formula; symmetry; system; method; remark; result
copper; Fm-3m; substitutional In-Rh pair (both on Cu sites), 4.42 Å pair in a 108-site cell, parent sites 4.37 Å apart, 2 host atoms common to both first shells; PBEsol on rescaled r²SCAN geometries; the same calculation in r2SCAN missed its lab check on indium's pairs in Cu and Ag; binding energy (positive if they attract) 0.034 eV
one Ru atom on free-standing monolayer 1H-MoTe2 with one Te vacancy in the upper face; -; -; rev-vdW-DF2 on r²SCAN+rVV10 geometries; the same calculation in r2SCAN+rVV10 missed its lab check; "binding energy (at its deepest site, against the free atom, positive if bound) 6.09 eV; energy relative to the free atom (at the transition state for passing through) -3.02 eV; energy relative to an adatom on the pristine sheet (at its deepest site) -3.07 eV; energy relative to an adatom on the pristine sheet (at the transition state for passing through) -0.01 eV"
free-standing monolayer 1T-PtSe₂ with one Pt vacancy and one adsorbed Fe atom; -; -; r²SCAN+rVV10; "this method missed its lab check; may not be converged; the atom pulls one of the sheet's from its place; a much deeper state that heals the lattice may be missing"; "binding energy (at its deepest site, against the free atom, positive if bound) 7.63 eV; energy relative to bulk Fe (at its deepest site) -2.74 eV; energy relative to an adatom on the pristine sheet (at its deepest site) -5.46 eV"
single Zn atom on free-standing graphene with a three-atom vacancy; -; -; HSE06+rVV10 on r²SCAN+rVV10 geometries; the same calculation in r2SCAN+rVV10 missed its lab check; "binding energy (at its deepest site, against the free atom, positive if bound) 2.83 eV; energy relative to an adatom on the pristine sheet (at its deepest site) -2.68 eV"
one Cu atom on free-standing pristine monolayer h-BN, at 6% biaxial tension; -; -; r²SCAN+rVV10; this method missed its lab check; "binding energy (at its deepest site, against the free atom, positive if bound) 0.72 eV; energy relative to the free atom (at the transition state for passing through) 3.06 eV; energy relative to bulk Cu (at its deepest site) 3.42 eV; energy relative to bulk Cu (at the transition state for passing through) 7.20 eV"
one N atom on free-standing pristine monolayer 1H-WS2; -; -; r²SCAN+rVV10; "barely checked against measurements; a lower state that displaces an atom of the sheet isn't counted"; "binding energy (at its deepest site, against the free atom, positive if bound) 0.96 eV; energy relative to ½ N2 (at its deepest site) 3.81 eV"
one Au atom on free-standing monolayer 1H-MoTe2 with two Te vacancies, one in each face and as close as they can be; -; -; RPBE on r²SCAN+rVV10 geometries; the same calculation in r2SCAN+rVV10 missed its lab check; "binding energy (at its deepest site, against the free atom, positive if bound) 1.74 eV; energy relative to the free atom (at the transition state for passing through) -1.20 eV; energy relative to an adatom on the pristine sheet (at its deepest site) -1.10 eV; energy relative to an adatom on the pristine sheet (at the transition state for passing through) -0.56 eV"
one Na atom on free-standing monolayer 1T-PtS2 with one S vacancy in the upper face; -; -; HSE06+rVV10 on r²SCAN+rVV10 geometries; the same calculation in r2SCAN+rVV10 missed its lab check; "binding energy (at its deepest site, against the free atom, positive if bound) 2.69 eV; energy relative to the free atom (at the transition state for passing through) 0.73 eV; energy relative to an adatom on the pristine sheet (at its deepest site) -0.93 eV; energy relative to an adatom on the pristine sheet (at the transition state for passing through) 2.49 eV"
single Mo atom on freestanding pristine monolayer 1T-SnS₂; -; -; rev-vdW-DF2 on r²SCAN+rVV10 geometries; "the same calculation in r2SCAN+rVV10 missed its lab check; may not be converged"; "binding energy (at its deepest site, against the free atom, positive if bound) 6.99 eV; energy relative to the free atom (at the transition state for passing through) -3.76 eV"
Pd adatom on a free-standing 1H-MoSe₂ monolayer containing a single top-layer Se vacancy; -; -; r²SCAN+rVV10; this method missed its lab check; "binding energy (at its deepest site, against the free atom, positive if bound) 4.61 eV; energy relative to the free atom (at the transition state for passing through) 0.16 eV; energy relative to bulk Pd (at its deepest site) -0.17 eV; energy relative to bulk Pd (at the transition state for passing through) 4.60 eV; energy relative to an adatom on the pristine sheet (at its deepest site) -2.12 eV; energy relative to an adatom on the pristine sheet (at the transition state for passing through) 2.65 eV"
single Bi atom on free-standing ML 1T-PtSe₂ with a top-bottom Se vacancy pair at the shortest possible separation; -; -; rev-vdW-DF2 on r²SCAN+rVV10 geometries; "the same calculation in r2SCAN+rVV10 missed its lab check; may not be converged"; "binding energy (at its deepest site, against the free atom, positive if bound) 3.85 eV; energy relative to the free atom (at the transition state for passing through) -2.11 eV; energy relative to an adatom on the pristine sheet (at its deepest site) -2.76 eV; energy relative to an adatom on the pristine sheet (at the transition state for passing through) -1.02 eV"
Al adatom on a free-standing 1H-MoSe₂ monolayer containing a single top-layer Se vacancy; -; -; HSE06+rVV10 on r²SCAN+rVV10 geometries; the same calculation in r2SCAN+rVV10 missed its lab check; "binding energy (at its deepest site, against the free atom, positive if bound) 3.50 eV; energy relative to the free atom (at the transition state for passing through) -0.70 eV; energy relative to an adatom on the pristine sheet (at its deepest site) -2.02 eV; energy relative to an adatom on the pristine sheet (at the transition state for passing through) 0.78 eV"